{"compound": "trigonal Pt3 Se5 Te3 V1", "space_group": "P3m1, No. 156", "system": "sulfur on the tellurium site (S_Te) (site 2 of 3), 1 in every 9 substituted", "method": "HSE06+D3(BJ)", "total magnetic moment per cell [Bohr magnetons]": 5.009, "largest on-site spin moment [Bohr magnetons]": 1.889}
{"compound": "orthorhombic Br2 I2 Nb1", "space_group": "Immm, No. 71", "system": "sulfur on the iodine site (SI) (site 1 of 2), 1 in every 16 substituted", "method": "r2SCAN+D3(BJ)", "total magnetic moment per cell [Bohr magnetons]": 1, "largest on-site spin moment [Bohr magnetons]": 0.323}
{"compound": "JBW-type silica", "system": "fluorine on the oxygen site (FO) (site 2 of 4), 1 in every 24 substituted", "method": "RS-DDH", "total magnetic moment per cell [Bohr magnetons]": 1}
{"compound": "SrCuNiF6", "space_group": "C2", "system": "neutral F interstitial, 27-atom cell", "method": "r2SCAN+rVV10", "total magnetic moment per cell [Bohr magnetons]": 10, "largest on-site spin moment [Bohr magnetons]": 1.875}
{"compound": "trigonal Cu3 Fr1 S2", "space_group": "P-3m1, No. 164", "system": "neutral copper self-interstitial (Cu_i), 36 atoms/cell", "method": "DFT (r2SCAN)", "total magnetic moment per cell [Bohr magnetons]": 1, "largest on-site spin moment [Bohr magnetons]": 0.152}
{"compound": "orthorhombic Ge1 Mg2 N4 Si1", "space_group": "Pmn2_1, No. 31", "system": "iron on the silicon site (FeSi), 1 in every 4 substituted", "method": "r2SCAN+SOC", "total magnetic moment per cell [Bohr magnetons]": 3.998, "largest on-site spin moment [Bohr magnetons]": 3.208, "largest single-atom μ_orb (magnitude) [Bohr magnetons]": 0.004}
{"compound": "monoclinic ordered Ga0.4Al0.6As", "space_group": "C2, No. 5", "system": "neutral aluminum vacancy (VAl) (site 2 of 2), 40 atoms/cell", "method": "DFT (PBEsol)", "remark": "doubtful: the moment doesn't fit the electron count, so bands are partly filled on this k-mesh", "total magnetic moment per cell [Bohr magnetons]": 0.732, "largest on-site spin moment [Bohr magnetons]": 0.061}
{"compound": "W3MoS6Se2", "space_group": "P-6m2", "system": "neutral W-on-Se antisite, 36-atom cell", "method": "r2SCAN+rVV10", "remark": "doubtful: the moment doesn't fit the electron count, so bands are partly filled on this k-mesh", "total magnetic moment per cell [Bohr magnetons]": 1.84, "largest on-site spin moment [Bohr magnetons]": 1.273}
{"compound": "anatase titanium dioxide", "system": "silver on the titanium site (AgTi), 1 in every 10 substituted", "method": "DFT (r2SCAN)", "total magnetic moment per cell [Bohr magnetons]": 1, "largest on-site spin moment [Bohr magnetons]": 0.352}
{"compound": "D03 Fe3Ga", "system": "mercury on the gallium site (HgGa), doped with 25% mercury", "method": "HISS", "remark": "doubtful: the run may have ended in a false, metastable or unconverged electronic or spin state", "total magnetic moment per cell [Bohr magnetons]": 34.95, "largest on-site spin moment [Bohr magnetons]": 3.167}
{"compound": "tetragonal strontium orthostannate (Sr2SnO4)", "space_group": "P4_2/ncm, No. 138", "system": "lutetium on the tin site (LuSn), 1 in every 4 substituted", "method": "DFT (r2SCAN)", "total magnetic moment per cell [Bohr magnetons]": 1.001, "largest on-site spin moment [Bohr magnetons]": 0.232}
{"compound": "monoclinic Al2 In2 N5 Sc1", "space_group": "Cm, No. 8", "system": "neutral aluminum vacancy (VAl) (site 2 of 2), 30 atoms/cell", "method": "DFT (LDA)", "remark": "doubtful", "total magnetic moment per cell [Bohr magnetons]": 0.000, "largest on-site spin moment [Bohr magnetons]": 0.000}
{"compound": "La2MoO6", "space_group": "I41/acd", "system": "V substituting for Mo, 1 in 4", "method": "DFT (PBEsol)", "total magnetic moment per cell [Bohr magnetons]": 0.999, "largest on-site spin moment [Bohr magnetons]": 0.077}
{"compound": "4H(b)-tantalum diselenide", "system": "vanadium on the tantalum site (site 2 of 2), doped with 6.25% vanadium", "method": "SCAN+rVV10", "remark": "doubtful", "total magnetic moment per cell [Bohr magnetons]": 3.412}
{"compound": "tetragonal bismuth oxyselenide (Bi2O2Se)", "space_group": "I4/mmm, No. 139", "system": "iron on the bismuth site (FeBi), 1 in every 10 substituted", "method": "r2SCAN+rVV10", "total magnetic moment per cell [Bohr magnetons]": 5, "largest on-site spin moment [Bohr magnetons]": 3.849}
{"compound": "tetragonal perovskite strontium hafnate", "system": "manganese on the hafnium site (MnHf), 1 in every 6 substituted", "method": "DFT (PBEsol)", "total magnetic moment per cell [Bohr magnetons]": 3, "largest on-site spin moment [Bohr magnetons]": 2.504}
{"compound": "monoclinic Cd5 S6 Zn1", "space_group": "Pm, No. 6", "system": "neutral cadmium vacancy (VCd) (site 5 of 5), 24 atoms/cell", "method": "BEEF-vdW", "remark": "doubtful: the moment doesn't fit the electron count, so bands are partly filled on this k-mesh", "total magnetic moment per cell [Bohr magnetons]": 1.6, "largest on-site spin moment [Bohr magnetons]": 0.257}
{"compound": "cubic Ba2 O6 Sn1 Ti1", "space_group": "Fm-3m, No. 225", "system": "neutral titanium vacancy (VTi), 40 atoms/cell", "method": "r2SCAN+D3(BJ)-ATM", "total magnetic moment per cell [Bohr magnetons]": 4, "largest on-site spin moment [Bohr magnetons]": 0.383}
{"compound": "PdSi3P4", "space_group": "I-42m", "system": "neutral P vacancy, 32-atom cell", "method": "TASK", "remark": "doubtful", "total magnetic moment per cell [Bohr magnetons]": 0.185, "largest on-site spin moment [Bohr magnetons]": 0.033}
{"compound": "rhombohedral Ca1 Mn2 O6 Sn1", "space_group": "R3, No. 146", "system": "indium on the tin site (InSn), 1 in every 4 substituted", "method": "MS-PBEl", "total magnetic moment per cell [Bohr magnetons]": 31, "largest on-site spin moment [Bohr magnetons]": 4.047}
{"compound": "Al3PAs2", "space_group": "C2", "system": "neutral P vacancy, 48-atom cell", "method": "r2SCAN+rVV10", "total magnetic moment per cell [Bohr magnetons]": 1, "largest on-site spin moment [Bohr magnetons]": 0.049}
{"compound": "trigonal Ag2 Ba1 Sb2 Sr1", "space_group": "P-3m1, No. 164", "system": "neutral antimony vacancy (VSb), 24 atoms/cell", "method": "MS0", "remark": "doubtful: the moment doesn't fit the electron count, so bands are partly filled on this k-mesh", "total magnetic moment per cell [Bohr magnetons]": 0.554, "largest on-site spin moment [Bohr magnetons]": 0.025}
{"compound": "SnGe2Si5", "space_group": "Pmm2", "system": "neutral Ge vacancy (site 1 of 2), 32-atom cell", "method": "hybrid DFT (HSE06)", "remark": "doubtful", "total magnetic moment per cell [Bohr magnetons]": 0.250, "largest on-site spin moment [Bohr magnetons]": 0.037}
{"compound": "YAB (YAl3B4O12)", "space_group": "R32", "system": "Ge substituting for B (site 1 of 2), 1 in 8", "method": "DFT (r2SCAN)", "total magnetic moment per cell [Bohr magnetons]": 1}
{"compound": "scandium aluminate perovskite", "space_group": "Pnma, No. 62", "system": "cadmium on the scandium site (CdSc), 1 in every 8 substituted", "method": "DFT (PBEsol)", "total magnetic moment per cell [Bohr magnetons]": 0.962, "largest on-site spin moment [Bohr magnetons]": 0.135}
{"compound": "TiS", "space_group": "P63/mmc", "system": "Fe substituting for Ti, 1 in 18", "method": "hybrid DFT (HSE06)", "remark": "doubtful: the cells may be in different spin or electronic states, so their differences needn't come from the stated change", "total magnetic moment per cell [Bohr magnetons]": 5.366}
{"compound": "Al2TeSe4", "space_group": "I4/m", "system": "P substituting for Se, 1 in 16", "method": "LMBJ", "total magnetic moment per cell [Bohr magnetons]": 1, "largest on-site spin moment [Bohr magnetons]": 0.364}
{"compound": "tetragonal Ag2 Be1 Se4 Sn1", "space_group": "I-4, No. 82", "system": "bismuth on the selenium site (BiSe), 1 in every 16 substituted", "method": "DFT (r2SCAN)", "total magnetic moment per cell [Bohr magnetons]": 1, "largest on-site spin moment [Bohr magnetons]": 0.210}
{"compound": "Ta4Co5Sb5", "space_group": "I-4", "system": "Fe substituting for Co (7-fold site), 1 in 10", "method": "BEEF-vdW", "total magnetic moment per cell [Bohr magnetons]": 1, "largest on-site spin moment [Bohr magnetons]": 0.934}
{"compound": "Hf1 S1 Se9 Sn4", "system": "arsenic on the selenium site (AsSe) (site 2 of 9) in a sheet, 1 in every 18 substituted", "method": "mBEEF", "remark": "doubtful", "total magnetic moment per cell [Bohr magnetons]": 0.333, "largest on-site spin moment [Bohr magnetons]": 0.087}
{"compound": "Sr2InSbO6", "space_group": "C2/m", "system": "P substituting for O (3-fold site), 1 in 18", "method": "DFT (PBEsol)", "total magnetic moment per cell [Bohr magnetons]": 1, "largest on-site spin moment [Bohr magnetons]": 0.446}
{"compound": "triclinic cobalt pyroborate (Co2B2O5)", "space_group": "P-1, No. 2", "system": "aluminum on the cobalt site (AlCo) (site 2 of 2), 1 in every 8 substituted", "method": "WC", "total magnetic moment per cell [Bohr magnetons]": 20, "largest on-site spin moment [Bohr magnetons]": 2.580}